Ca2MgAl2Si3O12 (P1, triclinic), holes
functional: HSE06+SOC
remark: The holes are so heavy that they may hop rather than move in bands, which the calculation assumes
highest power factor over relaxation time (300 K): 9.6 ×10¹⁰ W/(m K² s)
highest power factor over relaxation time (600 K): 9.9 ×10¹⁰ W/(m K² s)
highest power factor over relaxation time (900 K): 10 ×10¹⁰ W/(m K² s)

Sn2(PO4)Cl (Ama2, orthorhombic), electrons
functional: HSE06+SOC
highest power factor over relaxation time (300 K): 8.8 ×10¹⁰ W/(m K² s)
highest power factor over relaxation time (600 K): 26 ×10¹⁰ W/(m K² s)
highest power factor over relaxation time (900 K): 40 ×10¹⁰ W/(m K² s)

Ca3Mg2Cu2Sb4 (P-3m1, trigonal)
functional: r²SCAN+rVV10
rms displacement at 298 K (Ca, c): 0.100 Å
rms displacement at 298 K (Ca, perpendicular to c): 0.109 Å
rms displacement at 298 K (Mg, c): 0.111 Å
rms displacement at 298 K (Mg, perpendicular to c): 0.107 Å
rms displacement at 298 K (Cu, c): 0.159 Å
rms displacement at 298 K (Cu, perpendicular to c): 0.099 Å

SrPtSi (P213, cubic)
functional: HSE06+SOC
undoped carriers of each sign (300 K): 1.1e+21 per cm³
undoped carriers of each sign (600 K): 1.1e+21 per cm³
undoped carriers of each sign (900 K): 1.1e+21 per cm³

WSe2 (P-6m2), holes
functional: HSE06+SOC
Seebeck coefficient at 900 K (doping 1e+18 per cm³): 672 μV/K
Seebeck coefficient at 900 K (doping 1e+19 per cm³): 474 μV/K
Seebeck coefficient at 900 K (doping 1e+20 per cm³): 278 μV/K
Seebeck coefficient at 900 K (doping 1e+21 per cm³): 98 μV/K

SnNbMoO6 (P42nm, tetragonal)
functional: r²SCAN+U and HSE06
static dielectric constant: 19

K2LiMnO4 (C2/m, monoclinic), evaluated at temperature T = 300 K
functional: r²SCAN+U
lattice thermal conductivity within one 100 nm grain (a): 1.5 W/(m K)
lattice thermal conductivity within one 100 nm grain (b): 1.2 W/(m K)
lattice thermal conductivity within one 100 nm grain (c): 1.1 W/(m K)

MgNiO2 (P4/mmm, tetragonal), evaluated at temperature T = 600 K
functional: r²SCAN+U
lattice thermal conductivity within one 100 nm grain (a): 12 W/(m K)
lattice thermal conductivity within one 100 nm grain (b): 12 W/(m K)
lattice thermal conductivity within one 100 nm grain (c): 8.8 W/(m K)

Co2P-type MnFeP
functional: DFT (PBEsol)
resistivity at 300 K (a): 120 μΩ cm
resistivity at 300 K (b): 92 μΩ cm
resistivity at 300 K (c): 62 μΩ cm

ordered CdTe0.5S0.5 (I-42d, tetragonal), holes
functional: HSE06+SOC
highest power factor over relaxation time (300 K): 6.1 ×10¹⁰ W/(m K² s)
highest power factor over relaxation time (600 K): 19 ×10¹⁰ W/(m K² s)
highest power factor over relaxation time (900 K): 31 ×10¹⁰ W/(m K² s)

Ag2GeTeO6 (P-31c, trigonal), evaluated at temperature T = 300 K
functional: r2SCAN meta-GGA
lattice thermal conductivity: 2.1 W/(m K)
isotopically pure lattice thermal conductivity: 2.2 W/(m K)
lattice thermal conductivity in 100 nm grains: 2.0 W/(m K)
lattice thermal diffusivity: 0.87 mm²/s
isochoric heat capacity: 2.48 MJ/(m³ K)
heat capacity weighted anharmonic linewidth percent of frequency: 3.2

RbBe2(BO3)F2 (R32, rhombohedral), holes
functional: HSE06+SOC
highest power factor over relaxation time (300 K): 15 ×10¹⁰ W/(m K² s)
highest power factor over relaxation time (600 K): 23 ×10¹⁰ W/(m K² s)
highest power factor over relaxation time (900 K): 27 ×10¹⁰ W/(m K² s)